DFT results

Crystal, Symmetry, Method, ρ [g/cm3], Average nearest-neighbor distance ⟨dNN⟩ [Å], Lattice parameter along the a axis [Å], Cell length c [Å], Mean distance between the titanium site and the 6 closest atoms [Å]
SnTiS2Se2, P3m1, rVV10, 4.607, 2.587, 3.685, 11.91, 2.556